compound; symmetry; method; result
Pd9Se8; Fm-3m; r²SCAN; "crystal density 7.39 g cm⁻³; energy above the convex hull of competing phases 181 meV atom⁻¹; density of states at the Fermi level 1.05 per eV per atom"
cubic Mo3N4; Pm-3m, no. 221; GGA-PBEsol; "crystal density 7.91 g cm⁻³; energy above the convex hull of competing phases 307 meV atom⁻¹; density of states at the Fermi level 0.55 per eV per atom"
trigonal LiP3; P3_112, no. 151; r²SCAN+rVV10; "crystal density 2.10 g cm⁻³; energy above the convex hull of competing phases 95 meV atom⁻¹; cohesive energy 3.33 eV/atom"
Pt3Sn4Se4; P1; r²SCAN; "crystal density 9.12 g cm⁻³; energy above the convex hull of competing phases 19 meV atom⁻¹; cohesive energy 4.24 eV/atom"